Calculated properties

B2GP-PLYP-D3(BJ)//ωB97X-D3(BJ) gives the gas-phase dissociative electron attachment e⁻ + Mo(EtCp)2H → Mo(EtCp)2⁻ + H (remark: not checked against measurements) a thermochemical threshold at 0 K of 1.93 eV.
ωB97M-V//ωB97X-D3(BJ) gives the gas-phase ion-pair formation e⁻ + Co(MeCp) → Co⁺ + MeCp⁻ + e⁻ (remark: not checked against measurements; unsure, as CCSD(T) disagrees) a thermochemical threshold at 0 K of 8.57 eV.
CCSD(T)//ωB97X-D3(BJ) gives the gas-phase dissociative electron attachment e⁻ + TaCl(NMe2) → Ta(NMe2)⁻ + Cl (remark: not checked against measurements; a ground state's spin is unsure) a thermochemical threshold at 0 K of 4.75 eV.
r2SCAN-D4//ωB97X-D3(BJ) predicts that gas-phase negative ion formation via e⁻ + TaCl2Br3 → TaCl2Br2⁻ + Br (remark: not checked against measurements) has a thermochemical threshold at 0 K of 1.20 eV.
ωB97M-V//ωB97X-D3(BJ) predicts that the gas-phase ion-pair formation e⁻ + WF4(OH) → WF4⁺ + OH⁻ + e⁻ (remark: not checked against measurements) has a thermochemical threshold at 0 K of 11.26 eV.
PBE0-D3(BJ)//ωB97X-D3(BJ) gives the gas-phase dissociative ionization e⁻ + Ti(OtBu)2 → Ti(OtBu) + OtBu⁺ (rearranged) + 2 e⁻ (remark: not checked against measurements; a ground state's spin is unsure) a thermochemical threshold at 0 K of 10.99 eV.
ωB97M-V//ωB97X-D3(BJ) predicts that the gas-phase dissociative ionization e⁻ + Ta(NMe2)3 → Ta(NMe2)2 + NMe2⁺ + 2 e⁻ (remark: not checked against measurements; a ground state's spin is unsure; the ion is taken intact, though it has a lower isomer) has a thermochemical threshold at 0 K of 12.49 eV.
CCSD(T)//ωB97X-D3(BJ) gives the process MoO2HCl(g) + e⁻ → MoO2H⁺(g, rearranged) + Cl(g) + 2e⁻ (remark: not checked against measurements; some of this molecule's thresholds have a large triples correction) a thermochemical threshold at 0 K of 12.68 eV.
B2GP-PLYP-D3(BJ)//ωB97X-D3(BJ) gives the gas-phase dissociative electron attachment e⁻ + GeMe2(NMe2) → GeMe(NMe2) + CH3⁻ (remark: not checked against measurements) a thermochemical threshold at 0 K of 1.47 eV.
ωB97M-V//ωB97X-D3(BJ) predicts that the gas-phase ion-pair formation e⁻ + AlCl(NMe2) → Al(NMe2)⁺ + Cl⁻ + e⁻ (remark: not checked against measurements; unsure, as CCSD(T) disagrees) has a thermochemical threshold at 0 K of 7.31 eV.
CCSD(T)//ωB97X-D3(BJ) predicts that the fragmentation of gaseous C3H8 into C2H5 and CH3⁻ upon electron capture (parent molecule: propane) (remark: not checked against measurements) has a thermochemical threshold at 0 K of 3.69 eV.
CCSD(T)//ωB97X-D3(BJ) predicts that the gas-phase dissociative electron attachment e⁻ + GeCl(OH)3 → Ge(OH)3 + Cl⁻ (remark: not checked against measurements) has a thermochemical threshold at 0 K of 0.66 eV.
CCSD(T)//ωB97X-D3(BJ) predicts that the electron-induced breakup of a free Hf(NCO) molecule into atomic hafnium, the NCO⁺ cation and 2 outgoing electrons (remark: not checked against measurements; an atom's spin-orbit lowering may be too small) has a thermochemical threshold at 0 K of 17.00 eV.
PBE0-D3(BJ)//ωB97X-D3(BJ) predicts that the gas-phase dissociative electron attachment e⁻ + SiMe3(OEt) → SiMe3 + OEt⁻ (remark: not checked against measurements) has a thermochemical threshold at 0 K of 3.26 eV.
PBE0-D3(BJ)//ωB97X-D3(BJ) gives the gas-phase dissociative electron attachment e⁻ + Nb(NtBu)H2 → Nb(NtBu)H⁻ + H (remark: not checked against measurements; a ground state's spin is unsure) a thermochemical threshold at 0 K of 2.06 eV.
CCSD(T)//ωB97X-D3(BJ) predicts that the gas-phase EI fragmentation pathway CFBrI2 + e⁻ → CFI2 + Br⁺ + 2e⁻ has a thermochemical threshold at 0 K of 14.10 eV.
ωB97M-V//ωB97X-D3(BJ) gives the gas-phase dissociative electron attachment e⁻ + RhBr(CO)2 → RhBr(CO)⁻ + CO (remark: not checked against measurements) a thermochemical threshold at 0 K of -1.15 eV.
r2SCAN-D4//ωB97X-D3(BJ) predicts that the gas-phase dissociative ionization e⁻ + Pb(OH)3 → Pb(OH)2⁺ + OH + 2 e⁻ (remark: not checked against measurements) has a thermochemical threshold at 0 K of 10.35 eV.
ωB97M-V//ωB97X-D3(BJ) predicts that the gas-phase dissociative ionization e⁻ + Ga(NEt2)3 → Ga(NEt2)2 + NEt2⁺ (rearranged) + 2 e⁻ (remark: not checked against measurements) has a thermochemical threshold at 0 K of 8.27 eV.
r2SCAN-D4//ωB97X-D3(BJ) gives electron-impact ion-pair formation from gas-phase FeBr2 giving FeBr⁺ and Br⁻ (remark: not checked against measurements) a thermochemical threshold at 0 K of 8.65 eV.
B2GP-PLYP-D3(BJ)//ωB97X-D3(BJ) gives the gas-phase dissociative ionization e⁻ + B(O)Me → BMe⁺ + O + 2 e⁻ (remark: not checked against measurements) a thermochemical threshold at 0 K of 17.92 eV.
ωB97M-V//ωB97X-D3(BJ) gives gas-phase negative ion formation via e⁻ + MoO2(NH2) → MoO(NH2)⁻ + O (remark: not checked against measurements) a thermochemical threshold at 0 K of 5.49 eV.
CCSD(T)//ωB97X-D3(BJ) predicts that dissociative electron ionisation of an isolated ScCl3(C2H4) molecule into ScCl3⁺, neutral C2H4 and 2 outgoing electrons (remark: not checked against measurements) has a thermochemical threshold at 0 K of 11.95 eV.
r2SCAN-D4//ωB97X-D3(BJ) gives the gas-phase dissociative ionization e⁻ + GeOF → GeF⁺ + O + 2 e⁻ (remark: not checked against measurements) a thermochemical threshold at 0 K of 11.91 eV.